Computed values

PBEsol on HSE06 geometries gives Na(Mg)-Na(Mg) in rock salt MgO (charge -1, spin 1/2, about C2v symmetry, nucleus: Mg with 6 O at 2.07 to 2.19 Å, 2.19 Å from the atom with the most spin, mean of 2 alike) (remark: HSE06, which gave the structure, may spread the hole too far) a quadrupole coupling eQVzz/h of ²⁵Mg of 2.22 MHz and a net spin on the atom (in its Voronoi cell) of -0.002 electrons.